Simulation summary

r²SCAN+rVV10 with HSE06 band edges gives K replacing Ba in orthorhombic In2BaSe4 [Fddd] (8b site (0.12, 0.12, 0.62), under growth conditions most favorable to the defect) (remark: further charges may be stable) an E_f(q = 0, E_F = E_VBM) of 0.95 eV and an E_f(q = -1, E_F = E_VBM) of 1.37 eV.

r2SCAN meta-GGA predicts that the (10-10) surface plane of hexagonal CrTaSi [P-62m] (Ta-terminated, with Si beneath) has a perpendicular relaxation of the outermost tantalum atoms away from the slab's central plane of -0.20 Å.